Calculated properties

At the HSE06 hybrid DFT level, the (Mn_Ga–F_i) defect complex in GaN (charge -1, spin 2, about Cs symmetry, nucleus: F with 1 Mn at 1.82 Å and 2 Ga at 2.04 Å, part of the defect, 1.82 Å from the atom with the most spin) (remark: in a test radical the isotropic part was over 25% off the all-electron value) shows a Fermi contact hyperfine constant for ¹⁹F of 3.94 MHz and a ¹⁹F dipolar hyperfine coupling T (A∥ = A_iso + 2T) of -10.8 MHz. At the r2SCAN+rVV10 level, the etch step (*Si)SiH3 → *SiH + SiH2(g) (SiH2 leaving; once the site has reacted with 2 H2) on H/Si(110) at a coverage of one H on every top-layer Si atom (A_cell = 1.25 nm²) (remark: may include the relief of strain in an etched pit) shows a ZPE correction to ΔE to the separated products of -0.19 eV. According to HISS, a regular Si-Si bond with added H and OH near the interface of SiO2 on Si0.5Ge0.5(001) strained to Si (1.6 Å from interface 1 on the Si0.5Ge0.5 side) (remark: one site in one model; a lower structure may be missing; its depth differs with its charge; not checked against measurements) has a binding energy (positive if bound) relative to a free H atom and a free OH radical (charge 0 before and after) of 5.48 eV, a binding energy (positive if bound) relative to a free H atom and a free OH radical (Fermi level at the VBM of Si0.5Ge0.5) of 5.48 eV, a binding energy (positive if bound) relative to a free H atom and a free OH radical (Fermi level at mid-gap of Si0.5Ge0.5) of 5.48 eV and a binding energy (positive if bound) relative to a free H atom and a free OH radical (Fermi level at the CBM of Si0.5Ge0.5) of 5.48 eV. At the DD-r2SCAN level, the (Al_Si–V_N) defect complex in beta-Si3N4 in P6_3/m, #176 (N site surrounded by 3 Si atoms averaging 1.74 Å away, m_tot(q = -1) = 1 μB, m_tot(q = -2) = 0 μB) (remark: the pair isn't bound at some charges) shows a (-2/-1) level relative to the valence band maximum of 4.60 eV and a (-2/-1) level's depth below the conduction band minimum of 2.35 eV.